Calculated properties

Hf3Ti2In3 (Immm), +2.4% shear strain between [001] and [100] / optB88-vdW / density of states within about 0.2 eV of the Fermi level: 0.822 states/eV per atom
Ir3MoSi5 (P3m1, no. 156) / r2SCAN+rVV10 / density of states within about 0.2 eV of the Fermi level: 0.138 states/eV per atom
Ir2RhCo4Ni (P4/mmm) / r2SCAN / density of states within about 0.2 eV of the Fermi level: 0.842 states/eV per atom / spin polarisation near the Fermi level: -48.34 % / largest spin moment on one atom: 2.166 μB
V2MoCrN4 (P-6m2) / TM / density of states within about 0.2 eV of the Fermi level: 0.487 states/eV per atom